DFT results

According to HSE06, Cs2BiSb (space group P212121) (temperature: 300) has a HSE06 lattice thermal conductivity κ_lat in the c direction at room temperature from the phonon Boltzmann equation of 0.19 W/m-K.
According to HSE06, SiAs12O20 (space group I-4) has a theoretical smallest direct gap of 4.97 eV, a mass density of 3.33 g cm⁻³ and a decomposition energy (negative if stable) of 32 meV per atom.
According to TASK, PtSnS4 (platinum tin sulfide) (space group R-3m) has a theoretical Eg^dir − Eg (TASK) of 0.45 eV.
According to HSE06, ReTe2 (rhenium ditelluride) (space group P-1) has a theoretical bandgap energy of 0.7 eV.
At the strained cells' levels (r2SCAN, without spin-orbit coupling) level, AgHg2AlTe4 (silver mercury aluminum telluride) (space group I-42m) (temperature: 300, bands: hse06, carriers: holes, doping: 19) shows a valence-band deformation potential of 2.4 eV.
At the PBEsol level, the (010) surface of Hf-Ti-Nb compound HfTi2Nb3 (space group C2/m) shows a γ_surf of 2.0 J/m².
According to r2SCAN+U, Mg4NiO5 (space group I4/mmm) has a V/N of 9 Å^3/atom.
According to r2SCAN+rVV10, Ba2SiP4 (space group I-42d) has a K0 of 55 GPa.